DFT results

* CoNi3Si4 (#146): PBE electronic DOS in a window of about ±0.4 eV centered on the Fermi energy 0.348 states/eV per atom
* Sr2ZrTiO6 (I4/m), F substituting for O (4-fold site), 16.7% F: PBEsol (remark: doubtful: the moment doesn't fit the electron count, so bands are partly filled on this k-mesh) total spin magnetic moment of the cell 0.691 Bohr magnetons, maximum site-projected spin moment 0.347 Bohr magnetons
* MgZnO2 (#156), substitutional Bi on the Mg site (Bi_Mg), 1/9 substitution: PBE a-axis length 3.348 Å, lattice parameter c 5.274 Å, mean dopant–neighbour distance over the 4 closest atoms 2.263 Å, change in average atomic volume 4.247 %
* BiSbTe3 (#10), isolated sheet, 1-layer: PBEsol+D3 ionisation energy 5.2 eV
* NbNO(1 1 0) surface (#109), t_film = 7.0 Å: PBE conduction band minimum below the vacuum level 4.5 eV
* marcasite-type RuP2 (Pnnm), neutral Ru vacancy, 24-atom cell: PBE calculated ε(lowest unoccupied) − ε(highest occupied) 0.000 eV
* MgZn2S2Se (#156), substitutional P on the Se site (P_Se), (0001) biaxial strain ε∥ = +1.5% (ordered-cell indexing), 1 of 4 sublattice sites: PBE energy of substitution 2.0 eV
* Pb2SSe (#166): PBEsol a-axis length 4.241 Å, lattice parameter c 20.77 Å
* Sn2PbGe3Si4 (#6): HSE06 (remark: doubtful: it includes the strain energy of another functional's geometry) E_mix (ref. Sn3Ge3Si4 and Pb3Ge3Si4, both Cm) 2.064 meV/atom
* Sr2H3NO6 (#189): PBEsol ΔHf -1.7 eV per atom
* silicon carbide(10-10) surface (#194), t_film = 9.9 Å: WC (remark: doubtful: it includes the strain energy of another functional's geometry) surface energy 3.3 J/m2; vs measured: SiC (hexagonal, P63mc): mean surface energy 3 J/m²
* hcp hafnium(10-10) surface, t_film = 8.3 Å: MACE-MPA-0 (machine-learned potential) surface energy 1.8 J/m2